With r²SCAN+U, we obtain for Y3Ga3Cr2O12 (space group Ia-3d) a bulk modulus B of 177 GPa.
Calculations on MoSiO4 (space group Cc) with r²SCAN+U yield a bulk modulus B of 209 GPa.
Calculations on Ni3PdO8 (space group R-3m) with r²SCAN yield a bulk modulus B of 116 GPa.
Calculations on CdZn2S3 (space group Cc) with r²SCAN yield a bulk modulus B of 72 GPa.
With r²SCAN, we obtain for AgIn2NaS2Se2 (space group R-3m) a bulk modulus B of 57 GPa.
Calculations on SnTaS2 (space group R-3m) with r²SCAN yield a bulk modulus B of 67 GPa.
With r²SCAN, we obtain for LiBO2 (space group Pca21) a bulk modulus B of 171 GPa.
With LDA, we obtain for SrMoO3 (space group Pm-3m) a bulk modulus B of 219 GPa.
Calculations on scandium oxyiodide (space group C2/m) with r²SCAN+rVV10 yield a bulk modulus B of 37 GPa.
With r²SCAN, we obtain for zirconium monoxide (space group Pm-3m) a bulk modulus B of 188 GPa.
With r²SCAN, we obtain for BBaC7 (space group Amm2) a bulk modulus B of 127 GPa.
With r²SCAN, we obtain for Ni4P4Zr5 (space group I4/m) a bulk modulus B of 176 GPa.
With r²SCAN, we obtain for Co4NbSi4V3 (space group P-43m) a bulk modulus B of 207 GPa.
With r²SCAN+rVV10, we obtain for SbOCl (space group P21/c) a bulk modulus B of 23 GPa.
With r²SCAN, we obtain for AlCu3I2Te2 (space group P-4m2) a bulk modulus B of 49 GPa.
Calculations on B2N2ScTi2 (space group R-3m) with r²SCAN yield a bulk modulus B of 256 GPa.